{"compound": "Hf2N2S", "space_group": "P-3m1", "method": "DFT (LDA)", "calculated band-gap energy [eV]": 0.8}